AsP3 [Cm, #8], Sn_{As} defect, 1 out of 12 | r²SCAN+rVV10+SOC | substitution energy E_sub 0.31 eV
Zr2Pt2GaBi [I-42d], (110) surface, 11.2 Å film | HSE06 (remark: doubtful: it includes the strain energy of another functional's geometry) | surface formation energy 1.73 J m⁻²
K3Na2I5 [Immm, #71], S_{I} defect (next to 4 K and 2 Na), 1 out of 15 | r2SCAN | substitution energy E_sub 2.63 eV
Cd3HgS4 [P1, #1] | ωB97X | calculated widest DOS gap near the Fermi level EF 6.056 eV | calculated energy gap between occupied and unoccupied states 6.056 eV
HfZrNb2Sn2 [I4mm, #107], Ga_{Sn} defect (next to 4 Hf, 4 Nb and 1 Zr), 1 out of 10 | PBEsol | substitution energy E_sub -0.15 eV
Fe6Mn2Co [R-3, #148] | HSE06 (remark: doubtful) | V/N 13.4 Å³ per atom
ScRh6P4 [P-6, #174], Pt_{Rh} defect (11-fold site), 1 out of 18 | optPBE-vdW | electronic DOS in a window of about ±0.4 eV centered on the Fermi energy 0.454 states/eV per atom
ZrCu2Zn(110) [Fm-3m, #225], thickness t = 4.3 Å | r2SCAN | average nearest-neighbour interatomic distance 2.595 Å | film thickness (nucleus to nucleus) 2.800 Å | shortest interatomic distance d_min 2.573 Å
WMoSi2 [P4mm, #99] | LDA | electronic DOS in a window of about ±0.4 eV centered on the Fermi energy 0.334 states/eV per atom
YNi4In [F-43m, #216], neutral V_{Y} defect, 24-site supercell | HISS | electronic DOS in a window of about ±0.4 eV centered on the Fermi energy 0.459 states/eV per atom
K2HgCl4(001) [C2/m, #12], thickness t = 20.6 Å | LDA (remark: doubtful: it includes the strain energy of another functional's geometry) | surface formation energy 0.14 J m⁻²
CdZn2Se3(10-10) [P31m, #157], thickness t = 18.4 Å | Stillinger-Weber (force field) | surface formation energy 0.86 J m⁻²
V2Pd [P4/nmm], neutral V-on-Pd antisite, 24-atom cell | r²SCAN+rVV10 (remark: doubtful) | electronic DOS in a window of about ±0.4 eV centered on the Fermi energy 0.878 states/eV per atom | DOS spin polarization near EF -0.85 % | total magnetization of the cell 2.262 Bohr magnetons | maximum site-projected spin moment 1.685 Bohr magnetons
LaAuInGa2 [Imm2], (100) surface, 8.7 Å film | r2SCAN | surface formation energy 0.96 J m⁻²
FeOs3In12 [Amm2, #38] | PET-OMat-S (machine-learned potential) | vt (polycrystal) 2.321 km s⁻¹ | Debye temperature from elastic constants 270.9 K
Sc3Ga3Al2N8 [P-4], neutral Sc-on-Ga antisite (site 2 of 2), 32-atom cell, from the pure elements | HSE06 (remark: doubtful: it includes the strain energy of another functional's geometry) | ΔEf -2.10 eV
Ba2CaRuO6 [Fm-3m] | WC (remark: not the ground state) | electronic DOS in a window of about ±0.4 eV centered on the Fermi energy 0.400 states/eV per atom | DOS spin polarization near EF 62.32 % | maximum site-projected spin moment 0.907 Bohr magnetons
InBiO2(11-20) [R-3m, #166], thickness t = 8.4 Å | HISS | electronic DOS in a window of about ±0.2 eV centered on the Fermi energy 0.205 states/eV per atom
BaCuPS4 [I-4, #82], Ni_{Cu} defect, 1 out of 4 | PBEsol (remark: doubtful) | calculated widest DOS gap near the Fermi level EF 1.080 eV
yttrium tribromide [R-3, #148], sheet, 4-layer-thick film | r²SCAN+D3(BJ) | mh* (harmonic average over directions) 5.727 m0
Zr2Ti3N5(010) [Immm, #71], thickness t = 8.8 Å | PBEsol | surface formation energy 1.52 J m⁻²
RbCa2Cl5(100) [Immm, #71], thickness t = 10.5 Å | BLYP+D3(BJ) (remark: doubtful: it includes the strain energy of another functional's geometry) | surface formation energy 0.58 J m⁻²
davemaoite (monocalcium silicate) [Pm-3m, #221], Be_{Si} defect, 1 out of 7 | r2SCAN (remark: doubtful: the moment doesn't fit the electron count, so bands are partly filled on this k-mesh) | total magnetization of the cell 1.264 Bohr magnetons | maximum site-projected spin moment 0.092 Bohr magnetons
La2IrPt3Ga4 [C222, #21], Pb_{Ga} defect (site 2 of 3), 1 out of 12 | r²SCAN+SOC | substitution energy E_sub 1.25 eV